Simulation summary

a free-standing (112) film of 8 cation layers cut from tetragonal (P42/nmc) HfO2 (indexed on a 3.6 × 3.6 × 5.2 Å cell, with 3 HF taken up on each face per 36 Å² cell) was studied in r2SCAN+rVV10 (remark: not checked against measurements; it may have no barrier to the lower form; sensitive to the arrangement of H; only metastable; the k-mesh can miss a band edge), where its electron affinity from the bulk CBM, averaged over both surfaces equals 2.75 eV.
Within r2SCAN+rVV10, an isolated slab with 6 metal-atom layers built from bulk ferroelectric Pca21 ZrO2 in the (100) orientation ([001] polar axis, nitrogen replacing surface oxygen, 1 × (2 N for 3 O) per face per 26 Å²) (remark: not checked against measurements; the k-mesh can miss a band edge) is found to have an EA (bulk band edge, higher-vacuum-level surface) of 3.19 eV and a χ (bulk CBM, lower-E_vac side) of 3.15 eV.